Computed values

We ran PBEsol on hexagonal TiBiSe2 (P-6m2) and found that its lowest zone-centre optic mode frequency (negative when imaginary) is 33.71 cm-1.